Computed values

LAK gives AuCuIn (I4mm) (remark: doubtful: it includes the strain energy of another functional's geometry) a ΔH_f of -0.03 eV per atom.
HISS gives a molybdenum-on-niobium substitution (Mo_Nb) in CNNbTi (I41md) (1 of 8 replaced) a density of states within about 0.4 eV of the Fermi energy of 0.258 states/eV per atom.
HISS predicts that the (11-20) Co3Fe surface (R-3m) (film 4.9 angstroms in thickness) has a density of states within about 0.2 eV of the Fermi energy of 0.134 states/eV per atom, a DOS spin polarization near E_F of 97.16 % and a highest spin moment of any atom of 3.383 μB.
DFT-HSE06 gives the (010) ordered NaCl0.8Br0.2 surface (C2/m) (film 8.0 angstroms in thickness) an average nearest-neighbour interatomic distance of 2.725 Å, a vertical distance between the film's topmost and bottommost nuclei of 6.462 Å and a smallest interatomic separation of 2.696 Å.
HISS predicts that a neutral Mo-on-Al antisite (next to 4 Al, 2 Mo, 2 Nb and 4 Ni) in NbMoNi2Al4 (P-4m2) (32-atom cell) has a density of states within about 0.4 eV of the Fermi energy of 0.572 states/eV per atom.
rev-vdW-DF2 gives Sr3NiAl3Ge2 (P31m) (remark: doubtful: the cell isn't fully relaxed) a density of states within about 0.4 eV of the Fermi energy of 0.472 states/eV per atom.
DFT-HSE06 predicts that AuMnZn6 (P4/mmm) has a density of states within about 0.4 eV of the Fermi energy of 0.230 states/eV per atom, a DOS spin polarization near E_F of -12.42 %, a shear modulus (VRH average) of 31.59 GPa, an aggregate Young's modulus Y (VRH) of 84.43 GPa, a single-crystal elastic constant C11 of 137.0 GPa and a single-crystal elastic constant C12 of 38.21 GPa.
DFT (LDA) gives a two-dimensional (2D) nanosheet of PSe4Y (P-1) (number of layers: 2) an electron effective mass of 0.78 m₀.
DFT-PBEsol predicts that the (001) CoMo5Nb6 surface (Immm) (film 20.2 angstroms in thickness) has a vacuum work function of 4.65 eV.
BLYP gives a bismuth-on-tellurium substitution (Bi_Te) in CdHg2SeTe2 (I-4m2) (1 of 10 replaced) (remark: doubtful) a net spin magnetisation per cell of 0.001 μB and a highest spin moment of any atom of 0.000 μB.
PET-MAD-S 1.6 (machine-learned potential) predicts that a neutral iridium vacancy (V_Ir) in IrTi2 (I4/mmm) (Ir-rich case, periodic cell with 27 atoms) has a ΔE_f of 2.66 eV.
DFT-r2SCAN predicts that O substituting for N in MgCoNi2N (P2/m) (1 in 6) has a substitution energy E_sub of -0.42 eV.
EV93 predicts that GaMg14Sn (Amm2) has a density of states within about 0.4 eV of the Fermi energy of 0.385 states/eV per atom.
PBEsol+SOC gives AuNiPd2 (R-3m) a density of states within about 0.2 eV of the Fermi energy of 1.278 states/eV per atom, a highest spin moment of any atom of 0.858 μB and a largest orbital moment magnitude on any atom of 0.094 μB.
DFT-r2SCAN gives Sr substituting for Ba in Ba2ZnSn (Fm-3m) (1 in 16) a substitution energy E_sub of 0.02 eV.
PET-OMat-S+D3(BJ) (machine-learned potential) gives Ba2Bi2Sn (C2/m) a compression modulus of 29 GPa.
HSE06+D3(BJ) gives a neutral S-on-W antisite (next to 4 S and 2 Se) in W2S3Se (Pc) (48-atom cell, from the pure elements) (remark: doubtful: it includes the strain energy of another functional's geometry) a ΔE_f of 5.89 eV.
DFT-PBEsol gives Mn2PbSc2Si (Imma) a compression modulus of 104 GPa.
DFT-HSE06 gives a boron-on-silicon substitution (B_Si) in magnesium metasilicate post-perovskite (Cmcm) (1 of 12 replaced) a theoretical largest energy gap near the Fermi level of 5.007 eV, a theoretical ε(lowest unoccupied) − ε(highest occupied) of 1.612 eV, a net spin magnetisation per cell of 1 μB and a highest spin moment of any atom of 0.582 μB. When undoped MgSiO3 (enstatite, Pbca) is measured, the band gap is 8.8 eV (300 K, normal-incidence specular reflectance).
DFT-HSE06 predicts that an arsenic-on-selenium substitution (As_Se) (next to 1 Hg and 3 Zn) in HgSe2Te2Zn3 (R3m) (dopant: As, 25%) has a theoretical ε(lowest unoccupied) − ε(highest occupied) of 0.000 eV.
DFT-PBEsol predicts that a neutral Mn-on-Rh antisite (site 1 of 2) in Ti2MnFeRh2Al2 (P-4m2) (32-atom cell) has an average outward breathing displacement of the defect's nearest neighbours of -0.024 Å and a maximum host-atom displacement of 0.039 Å.
PET-OMat-S (machine-learned potential) gives the (110) MoTaW2 surface (F-43m) (film 6.7 angstroms in thickness) an E_surf of 3.00 J/m2.
r2SCAN+D3(BJ)-ATM gives Pd7InSb2As2 (C2/m) a mean atomic volume of 19.1 Å³/atom.
DFT-r2SCAN gives Mg2OS4Zn3 (C2) a compression modulus of 80 GPa.
DFT-r2SCAN gives neutral silicon on the palladium site (Si_Pd) in Hf3NiPdSi3 (Amm2) (48-atom host supercell) an average outward breathing displacement of the defect's nearest neighbours of -0.010 Å and a maximum host-atom displacement of 0.171 Å.
r2SCAN+D3(BJ) predicts that a neutral sulfur vacancy (V_S) (site 1 of 5) in Hg2MgS5Zn2 (R3m) (30-atom host supercell) has a theoretical largest energy gap near the Fermi level of 0.602 eV and a theoretical ε(lowest unoccupied) − ε(highest occupied) of 0.602 eV.
PET-OMat-S (machine-learned potential) predicts that the (010) surface of Ag2MnCr2S6 (C2/m) (10.2 Å film) has an E_surf of 0.49 J/m2.
PET-OMat-S (machine-learned potential) predicts that the (010) NiPSc surface (Pnma) (film 3.7 angstroms in thickness) has an E_surf of 1.71 J/m2.
OFR2 gives a neutral tungsten vacancy (V_W) in Mn2W (Fd-3m) (W-rich case, periodic cell with 24 atoms) (remark: doubtful: it includes the strain energy of another functional's geometry) a ΔE_f of 3.74 eV.
MACE-MPA-0 (machine-learned potential) gives a neutral silicon vacancy (V_Si) in Al3CoSi2Y3 (P31m) (27-atom cell, chemical potentials of the pure elements) a ΔE_f of 2.19 eV.
rev-vdW-DF2 predicts that a (100) slab of Sr3As2 (strontium arsenide) (Immm) (film 9.1 angstroms in thickness) (remark: doubtful: it includes the strain energy of another functional's geometry) has an E_surf of 0.75 J/m2.
DFT-PBEsol gives the (100) Ge2LaPdZn surface (I-4m2) (film 6.3 angstroms in thickness) (remark: doubtful: the cell's symmetry or starting geometry may have kept it from a lower structure) a vacuum work function of 4.05 eV.